Calculated properties

r2SCAN meta-GGA gives Ca2Al3Ge in No. 8 a mean surface energy of the equilibrium shape of 0.752 J/m², a share of the equilibrium shape on its main form of face of 23 %, a flatness of the equilibrium shape of 1.22, an elongation of the equilibrium shape of 1.06, a sphericity of the equilibrium shape of 0.93 and a formation energy of a 5 nm particle of -0.251 eV per atom.

r2SCAN meta-GGA gives UTc2Ni in No. 139 (remark: with most of the surface rearranged) a mean surface energy of the equilibrium shape of 1.339 J/m², a flatness of the equilibrium shape of 1, an elongation of the equilibrium shape of 1.18 and a formation energy of a 5 nm particle of 0.237 eV per atom.

GGA-PBEsol predicts that LaCo2As2 in No. 139 has a mean surface energy of the equilibrium shape of 1.01 J/m², a share of the equilibrium shape on its main form of face of 71 %, a flatness of the equilibrium shape of 1.499, an elongation of the equilibrium shape of 1, a sphericity of the equilibrium shape of 0.88 and a formation energy of a 5 nm particle of -0.655 eV per atom.

r2SCAN meta-GGA predicts that KMg4(PO4)3 in No. 2 has a mean surface energy of the equilibrium shape of 0.791 J/m², a share of the equilibrium shape on its main form of face of 27 %, a flatness of the equilibrium shape of 1.04, an elongation of the equilibrium shape of 1.37, a sphericity of the equilibrium shape of 0.89 and a formation energy of a 5 nm particle of -2.728 eV per atom.

r2SCAN+rVV10 predicts that CuNb2Te4 in P21/m has a mean surface energy of the equilibrium shape of 0.36 J/m², a share of the equilibrium shape on its main form of face of 56 %, a flatness of the equilibrium shape of 2.6, an elongation of the equilibrium shape of 1.19, a sphericity of the equilibrium shape of 0.75 and a formation energy of a 5 nm particle of -0.352 eV per atom.

r2SCAN+rVV10 gives Zn4Se3S in No. 121 a mean surface energy of the equilibrium shape of 0.58 J/m², a share of the equilibrium shape on its main form of face of 67 %, a flatness of the equilibrium shape of 1.011, an elongation of the equilibrium shape of 1, a sphericity of the equilibrium shape of 0.91 and a formation energy of a 5 nm particle of -0.756 eV per atom.

r2SCAN meta-GGA predicts that LaIr2Ga2 in No. 129 (face: (0 0 1)) has a mean surface energy of the equilibrium shape of 1.41 J/m², a share of the equilibrium shape on its main form of face of 46 %, a flatness of the equilibrium shape of 1, an elongation of the equilibrium shape of 1.02, a sphericity of the equilibrium shape of 0.95 and a formation energy of a 5 nm particle of -0.613 eV per atom.

r2SCAN+rVV10 predicts that Fe4AlGe in No. 156 has a mean surface energy of the equilibrium shape of 1.845 J/m², a share of the equilibrium shape on its main form of face of 40 %, a flatness of the equilibrium shape of 1, an elongation of the equilibrium shape of 1.02, a sphericity of the equilibrium shape of 0.95 and a formation energy of a 5 nm particle of 0.119 eV per atom.

DFT-LDA predicts that ScHfSn in No. 129 has a mean surface energy of the equilibrium shape of 1.32 J/m², a share of the equilibrium shape on its main form of face of 40 %, a flatness of the equilibrium shape of 1.678, an elongation of the equilibrium shape of 1, a sphericity of the equilibrium shape of 0.87 and a formation energy of a 5 nm particle of -0.315 eV per atom.

r2SCAN+rVV10 gives Sn5Te6 in No. 12 a mean surface energy of the equilibrium shape of 0.336 J/m², a share of the equilibrium shape on its main form of face of 31 %, a flatness of the equilibrium shape of 1.02, an elongation of the equilibrium shape of 1.08, a sphericity of the equilibrium shape of 0.94 and a formation energy of a 5 nm particle of -0.164 eV per atom.

r2SCAN+rVV10 predicts that ZrTi6Sn4 in P63/mmc has a mean surface energy of the equilibrium shape of 1.72 J/m², a share of the equilibrium shape on its main form of face of 47 %, a flatness of the equilibrium shape of 1.049, an elongation of the equilibrium shape of 1, a sphericity of the equilibrium shape of 0.95 and a formation energy of a 5 nm particle of -0.157 eV per atom.

r2SCAN meta-GGA gives Mn5Fe in C2/m a mean surface energy of the equilibrium shape of 1.79 J/m², a flatness of the equilibrium shape of 1.04, an elongation of the equilibrium shape of 1 and a formation energy of a 5 nm particle of 0.214 eV per atom.

r2SCAN meta-GGA gives manganese(II) metasilicate in No. 15 a mean surface energy of the equilibrium shape of 0.945 J/m², a share of the equilibrium shape on its main form of face of 49 %, a flatness of the equilibrium shape of 1.21, an elongation of the equilibrium shape of 1.25, a sphericity of the equilibrium shape of 0.88 and a formation energy of a 5 nm particle of -2.507 eV per atom.

r2SCAN meta-GGA gives β-tungsten monoboride a mean surface energy of the equilibrium shape of 2.431 J/m², a share of the equilibrium shape on its main form of face of 65 %, a flatness of the equilibrium shape of 1.06, an elongation of the equilibrium shape of 1.05, a sphericity of the equilibrium shape of 0.90 and a formation energy of a 5 nm particle of -0.155 eV per atom.

r2SCAN meta-GGA predicts that Ti4ZnN2 in R-3m has a mean surface energy of the equilibrium shape of 1.835 J/m², a flatness of the equilibrium shape of 1.02, an elongation of the equilibrium shape of 1, a sphericity of the equilibrium shape of 0.88 and a formation energy of a 5 nm particle of -1.063 eV per atom.

r2SCAN meta-GGA predicts that Ti6Al2C in P-3m1 has a mean surface energy of the equilibrium shape of 2.00 J/m², a share of the equilibrium shape on its main form of face of 31.7 %, a flatness of the equilibrium shape of 1, an elongation of the equilibrium shape of 1.06, a sphericity of the equilibrium shape of 0.94 and a formation energy of a 5 nm particle of -0.230 eV per atom.

GGA-PBEsol gives BiSc3Te2 in Immm a mean surface energy of the equilibrium shape of 0.435 J/m², a flatness of the equilibrium shape of 1, an elongation of the equilibrium shape of 1.01, a sphericity of the equilibrium shape of 0.81 and a formation energy of a 5 nm particle of -0.931 eV per atom.

r2SCAN meta-GGA predicts that MgAl2SiN4 in No. 31 has a mean surface energy of the equilibrium shape of 2.43 J/m², a share of the equilibrium shape on its main form of face of 34 %, a flatness of the equilibrium shape of 1.11 and a formation energy of a 5 nm particle of -1.285 eV per atom.

r2SCAN+rVV10 predicts that Cu2CdSiS4 in No. 31 has a mean surface energy of the equilibrium shape of 0.554 J/m² and a formation energy of a 5 nm particle of -0.554 eV per atom.

r2SCAN+rVV10 gives Hg4CdSe5 in I-4m2 (face: (1 1 0)) a mean surface energy of the equilibrium shape of 0.32 J/m², a share of the equilibrium shape on its main form of face of 39 %, a flatness of the equilibrium shape of 1.36, an elongation of the equilibrium shape of 1, a sphericity of the equilibrium shape of 0.90 and a formation energy of a 5 nm particle of -0.249 eV per atom.

r2SCAN meta-GGA predicts that MnNi6Al in No. 225 has a mean surface energy of the equilibrium shape of 2.26 J/m², a share of the equilibrium shape on its main form of face of 56 %, a flatness of the equilibrium shape of 1, an elongation of the equilibrium shape of 1, a sphericity of the equilibrium shape of 0.94 and a formation energy of a 5 nm particle of -0.099 eV per atom.

r2SCAN meta-GGA gives Nb3SeS3 in P21/m a mean surface energy of the equilibrium shape of 0.80 J/m², a share of the equilibrium shape on its main form of face of 20 %, a flatness of the equilibrium shape of 1.02, an elongation of the equilibrium shape of 1.15, a sphericity of the equilibrium shape of 0.94 and a formation energy of a 5 nm particle of -1.113 eV per atom.

r2SCAN meta-GGA predicts that Hf4BN2 in R-3m (face: (1 0 7)) has a mean surface energy of the equilibrium shape of 1.758 J/m², a share of the equilibrium shape on its main form of face of 90 %, a flatness of the equilibrium shape of 1, an elongation of the equilibrium shape of 1.09, a sphericity of the equilibrium shape of 0.84 and a formation energy of a 5 nm particle of -1.100 eV per atom.

r2SCAN+rVV10 gives AgZn2AlSe4 in No. 82 a mean surface energy of the equilibrium shape of 0.57 J/m², a share of the equilibrium shape on its main form of face of 72 %, a flatness of the equilibrium shape of 1.17, an elongation of the equilibrium shape of 1, a sphericity of the equilibrium shape of 0.92 and a formation energy of a 5 nm particle of -0.641 eV per atom.